monoclinic HfSc₄Zr (C2/c); r²SCAN; states at the Fermi level per eV per atom of its element (Sc 3d): 0.82; states at the Fermi level per eV per atom of its element (Hf 5d): 0.86; states at the Fermi level per eV per atom of its element (Zr 4d): 0.85